crystal & space group & case & functional & result \\
\hline
As1 Cu4 Ge3 La2 & P4mm, tetragonal & substitutional silicon on the germanium site (site 1 of 3), 1 of 9 replaced & HSE06 & DOS within ~0.4 eV of E$_{F}$ 0.151 states/eV per atom \\
B-type scandia & - & substitutional sodium on the scandium site (site 3 of 3), 1 of 12 replaced & r²SCAN & substitutional energy 9.14 eV \\
Mg2LaAg & F-43m & Zn substituting for Mg (next to 4 Ag and 4 Mg), 1 in 16 & r2SCAN+SOC & DOS within ~0.4 eV of E$_{F}$ 0.561 states/eV per atom \\
Fe7 Ni1 & I4/mmm, tetragonal & neutral missing iron atom (site 1 of 3), 32-atom supercell & r²SCAN & DOS within ~0.4 eV of E$_{F}$ 0.553 states/eV per atom; spin polarization near E$_{F}$ -52.99 %; net spin magnetic moment per cell 77.86 Bohr magnetons; highest spin moment of any atom 3.007 Bohr magnetons \\
C3 Mo2 Nb1 Ta1 & R3m, rhombohedral & neutral missing molybdenum atom (3-fold site), 28-atom supercell & PBEsol & DOS within ~0.4 eV of E$_{F}$ 0.384 states/eV per atom \\
C2 Ge4 Si5 Sn1 & P1, triclinic & - & GFN1-xTB (tight binding) & DOS within ~0.4 eV of E$_{F}$ 0.149 states/eV per atom \\
Bi1 Sc1 Se3 & R3m, rhombohedral & - & MACE-MPA-0+D3(BJ) (machine-learned potential) & E$_{f}$ -1.06 eV atom⁻¹ \\
Mg2 Pt2 Rh2 Sc1 Ti1 & P$\bar{4}$2m, tetragonal & - & PBEsol & E$_{f}$ -0.83 eV atom⁻¹ \\